Calculated properties

compound & symmetry & functional & frequency of the lowest Γ-point optical mode (negative values denote imaginary frequencies) [cm-1] \\
\hline
Pt$_{4}$In$_{3}$Ge & I4/mmm & DFT-r2SCAN & 12.16 \\
Sr$_{2}$SnBi$_{2}$ & Immm & PET-OMAD-S (machine-learned potential) & 49.71 \\
Cd$_{2}$GeSe$_{4}$ & I-42m & MACE-MPA-0 (machine-learned potential) & 49.96 \\
NiAg$_{2}$CuAl$_{4}$ & P3m1 & PET-OMat-S (machine-learned potential) & 42.61 \\
K4Zn4As2BiSb & I4mm & PET-MAD-S 1.6 (machine-learned potential) & 58.10 \\
CoPb2 & C2/m & PET-OMat-S (machine-learned potential) & 46.15 \\
Ta$_{6}$InSn & Pm-3 & SevenNet-l3i5 (machine-learned potential) & 51.68 \\
ScCoSiC & Pmc2$_{1}$ & MACE-MPA-0 (machine-learned potential) & 37.62 \\